First-principles data

| formula | theory | N-H distance in the transition state (breaking bond) [Å] | Br-H distance in the transition state (forming bond) [Å] | magnitude of the transition state's imaginary frequency (rigid slab) [cm-1] | net Bader charge on the adsorbate in the transition state [e] | zero-point correction to the forward barrier [eV] |
|---|---|---|---|---|---|---|
| Mo(NH3)Br4* → Mo(HBr)(NH2)Br3* on the Mo/N-terminated β-Mo2N(001) surface | rev-vdW-DF2 | 1.63 | 1.55 | 129 | -1.02 | -0.18 |